First-principles data

Calculations on CuO(101) surface in P42/mmc (t_film = 10.1 Å) with optB86b-vdW yield a WF of 5.6 eV. Experiment gives CuO (C2/c) a work function of 5.34 eV (photoemission).
With DFT-PBEsol, we obtain for the (100) surface of CoNbO4 in C2/m (11.5 Å film) a WF of 6.8 eV.